First-principles data

Within PBEsol, Bi on the Hf site in ZrHfO4 (P-4m2, #115) (12.5% Bi) is found to have a total spin moment per cell of 1 Bohr magnetons and a max. atomic spin moment m_s of 0.122 Bohr magnetons.
Within PBEsol, O substituting for N (site 3 of 3) in SrSi6N8 (Imm2) (1 in 16) is found to have a total spin moment per cell of 0.999 Bohr magnetons and a max. atomic spin moment m_s of 0.101 Bohr magnetons.
The neutral Al vacancy (6-fold site) in AlGaO3 (Cm, #8) (30-atom cell) was studied in PBE, where its total spin moment per cell equals 2.999 Bohr magnetons and its max. atomic spin moment m_s equals 0.482 Bohr magnetons.
Within PBE+D3(BJ), the neutral Br vacancy in Hf2N2ClBr (R3m, #160) (24-atom cell) (remark: doubtful) is found to have a total spin moment per cell of 0.249 Bohr magnetons and a max. atomic spin moment m_s of 0.036 Bohr magnetons.
Bi substituting for Te in MgCd2ZnTe4 (I-4) (6.25% Bi) was studied in PBEsol (remark: doubtful), where its total spin moment per cell equals 1.002 Bohr magnetons and its max. atomic spin moment m_s equals 0.256 Bohr magnetons.
The neutral Ge vacancy (site 3 of 3) in Ge3Si11 (Cm, #8) (56-atom cell) was studied in PBEsol (remark: doubtful), where its total spin moment per cell equals 0.103 Bohr magnetons and its max. atomic spin moment m_s equals 0.011 Bohr magnetons.
Within PBE, the neutral Mg vacancy (site 2 of 2) in Mg4GeSiO8 (P3m1, #156) (28-atom cell) is found to have a total spin moment per cell of 2 Bohr magnetons and a max. atomic spin moment m_s of 0.212 Bohr magnetons.
Within PBEsol, Hg on the Al site in AlGaScN3 (I4mm, #107) (under -2% of biaxial strain in the (001) plane, 1 in 5) (remark: doubtful: the moment doesn't fit the electron count, so bands are partly filled on this k-mesh) is found to have a total spin moment per cell of 0.869 Bohr magnetons and a max. atomic spin moment m_s of 0.112 Bohr magnetons.
A neutral Sr vacancy (site 1 of 3) in Sr5CdO6 (Pmmm) (24-atom cell) was studied in PBEsol, where its total spin moment per cell equals 2.001 Bohr magnetons and its max. atomic spin moment m_s equals 0.242 Bohr magnetons.
A neutral Zn vacancy in CdZnO2 (P-4m2) (32-atom cell) was studied in PBE (remark: doubtful: the moment doesn't fit the electron count, so bands are partly filled on this k-mesh), where its total spin moment per cell equals 1.507 Bohr magnetons and its max. atomic spin moment m_s equals 0.168 Bohr magnetons.
Within r²SCAN, Sb on the S site (4-fold site) in Ag5PS4Cl2 (Amm2, #38) (1 in 12) (remark: doubtful) is found to have a total spin moment per cell of 1 Bohr magnetons.
Within PBE, the neutral Y vacancy (site 1 of 2) in InSc3Y2N6 (Pm, #6) (36-atom cell) (remark: doubtful: the moment doesn't fit the electron count, so bands are partly filled on this k-mesh) is found to have a total spin moment per cell of 0.750 Bohr magnetons and a max. atomic spin moment m_s of 0.092 Bohr magnetons.
The neutral O vacancy (next to 1 Ti) in TiBaO3 (Pm, #6) (30-atom cell) was studied in PBE (remark: doubtful), where its total spin moment per cell equals 0.163 Bohr magnetons and its max. atomic spin moment m_s equals 0.063 Bohr magnetons.
The neutral N vacancy in LiNO3 (R-3c, #167) (40-atom cell) was studied in PBEsol+D3, where its total spin moment per cell equals 1 Bohr magnetons and its max. atomic spin moment m_s equals 0.375 Bohr magnetons.
Within r²SCAN, C substituting for N (site 2 of 6) in InAlN2 (Cm) (1 in 18) is found to have a total spin moment per cell of 1 Bohr magnetons and a max. atomic spin moment m_s of 0.406 Bohr magnetons.
Within PBEsol, Pd on the Ni site in AlNiCo2 (I4/mmm, #139) (1 in 8) (remark: doubtful) is found to have a total spin moment per cell of 20.97 Bohr magnetons.